Computed values

Si-I, Bi–C complex (Bi(Si)–C(Si)), charge +1, C3v symmetry, local vibrational mode: the only one, 2-fold degenerate
functional: HSE06 at r²SCAN's lattice
harmonic wavenumber (64-site cell, one k-point): 657 cm-1

β-phase Si3N4 (0001) surface with areal densities of 6.0 NH2/nm² and 6.0 NH/nm², band of the Si-C stretch of CH3 bonded to Si (mixed with the skeletal bend at Si bonded to C and three N; rock of CH3 bonded to Si; the lower in wavenumber of 2 such; one mode per cell) at the reacting site after the step N-H* + SiMe2(NMe2)2 → N-SiMe(NMe2)2* + CH4, in-plane cell area of 1.5 nm²
functional: rev-vdW-DF2
remark: such values missed their lab check in r2SCAN+rVV10; the product may have lower forms
harmonic wavenumber: 695 cm-1

wurtzite GaN (P63mc), Zn–H complex (Zn(Ga)–H(i)), charge 0, C3v symmetry, local vibrational mode: the highest of 3, mainly a stretch of N-H
functional: HSE06 at r²SCAN's lattice
harmonic wavenumber: 3621 cm-1

4H-SiC, F–Ga complex (F(C)–Ga(Si)), 4H polytype, charge 0, Cs symmetry, local vibrational mode: the only one, mainly a stretch of Si-F, in a phonon gap
functional: r2SCAN meta-GGA
remark: its lab check passed, but had no case like this
harmonic wavenumber: 697 cm-1
harmonic wavenumber (³⁰Si in place of ²⁸Si at a Si 1.65 Å from the defect's F): 690 cm-1

hydroxylated bixbyite-phase In2O3(111) with 3.4 × 10¹⁴ bridging OH per cm², band of the rock of CH3 bonded to Si (the highest in wavenumber of 3 such; 3 modes per cell) at the reacting site after the step O-H* + SiMe3(NMe2) → O-SiMe3* + HNMe2, in-plane cell area of 1.8 nm²
functional: r²SCAN+rVV10
remark: such values missed their lab check in r2SCAN+rVV10; noisy force constants; the product may have lower forms
harmonic wavenumber (intensity-weighted mean): 848 cm-1
harmonic wavenumber with D in place of H: 728 cm-1

α-cristobalite SiO2(101) with 4.9 single silanols per nm², band of the twist of CH2 bonded to two C (mixed with the rock of CH3 bonded to C; bend of CH bonded to two C and Ru; one mode per cell) at the reacting site after the step O-H* + Ru(EtCp)(dmpd) → O-Ru(EtCp)* + Hdmpd (dmpd = 2,4-dimethylpentadienyl), 1.6 nm² cell
functional: r²SCAN+rVV10
remark: such values missed their lab check in r2SCAN+rVV10; the product may have lower forms
harmonic wavenumber: 1283 cm-1
harmonic wavenumber with D in place of H: 979 cm-1

hydroxylated α-Al2O3(0001), with 15.3 bridging OH per nm², band of the antisymmetric C-H stretch of CH3 bonded to O (5 modes per cell) at the reacting site after the step O-H* + Hf(OMe)4 → O-Hf(OMe)3* + MeOH, 1.4 nm² cell
functional: r²SCAN+rVV10
remark: such values missed their lab check in r2SCAN+rVV10; the product may have lower forms
harmonic wavenumber (intensity-weighted mean): 3011 cm-1
anharmonic wavenumber (Morse estimate): 2877 cm-1
harmonic wavenumber with D in place of H: 2232 cm-1

(-111) facet of monoclinic HfO2 hydroxylated to 2.3 terminal and 2.3 bridging OH sites per nm², gain peak (mostly the O-H stretch of OH bonded to Hf and Zn) in the infrared difference spectrum (after less before, reacting groups only, field normal to the surface, 20 cm-1 line width) of the step O-H* + ZnEt2 → O-ZnEt* + C2H6, in-plane cell area of 1.3 nm²
functional: r²SCAN+rVV10
remark: such values missed their lab check in r2SCAN+rVV10; the product may have lower forms
harmonic wavenumber: 3768 cm-1

gaseous VOBr2⁺, singlet, cation of: dibromooxovanadium
functional: ωB97X-D3(BJ)
harmonic wavenumber (mode 1 of 6 in ascending order): 92 cm-1
harmonic wavenumber (mode 2 of 6 in ascending order): 197 cm-1
harmonic wavenumber (mode 3 of 6 in ascending order): 246 cm-1
harmonic wavenumber (mode 4 of 6 in ascending order): 380 cm-1
harmonic wavenumber (mode 5 of 6 in ascending order): 484 cm-1
harmonic wavenumber (mode 6 of 6 in ascending order): 1220 cm-1

rutile GeO2 (P42/mnm), Si–vacancy complex (Si(Ge)–V(Ge)), charge -4, C1 but nearly Cs symmetry, local vibrational mode: the only one, mostly of atoms other than the defect's Si
functional: r2SCAN meta-GGA
remark: its lab check passed, but had no case like this
harmonic wavenumber: 976 cm-1
harmonic wavenumber (³⁰Si in place of ²⁸Si at the defect's Si): 973 cm-1
harmonic wavenumber (¹⁸O in place of ¹⁶O at an O 1.66 Å from the defect's Si): 941 cm-1

zinc-blende InP (F-43m), interstitial H, charge +1, C3v symmetry, local vibrational mode: the highest of 4 found about its light atoms, mainly a stretch of P-H
functional: r2SCAN meta-GGA
remark: further local modes may be missing
harmonic wavenumber: 2356 cm-1
harmonic wavenumber (64-site cell, one k-point): 2370 cm-1
harmonic wavenumber (D in place of the defect's H): 1689 cm-1

Ge-I, substitutional O, at the measured lattice, charge -2, Cs symmetry, local vibrational mode: the highest of 2, an asymmetric Ge-O-Ge stretch
functional: r2SCAN meta-GGA
harmonic wavenumber: 684 cm-1
harmonic wavenumber (64-site cell, one k-point): 672 cm-1
harmonic wavenumber (¹⁸O in place of ¹⁶O at the defect's O): 648 cm-1

wurtzite ZnO, Na–H complex (Na(Zn)–H(i)), charge 0, Cs symmetry, local vibrational mode: the highest of 4, mainly a stretch of O-H
functional: HSE06 at r²SCAN's lattice
harmonic wavenumber: 3661 cm-1